First-principles data

## PtS$_4$Zr, freestanding sheet, +1.6% uniaxial strain along the shortest lattice vector
PBEsol results
valence band maximum below the vacuum level: 6.10 eV

## HfMoRe$_2$S$_4$Se$_4$, freestanding sheet
LDA results
remark: doubtful
valence band maximum below the vacuum level: 5.34 eV

## BiInSe$_3$, freestanding sheet
PBEsol results
remark: doubtful
valence band maximum below the vacuum level: 5.70 eV

## CrPSe$_4$, freestanding sheet, in-plane strain: +3%, biaxial
LDA results
valence band maximum below the vacuum level: 5.40 eV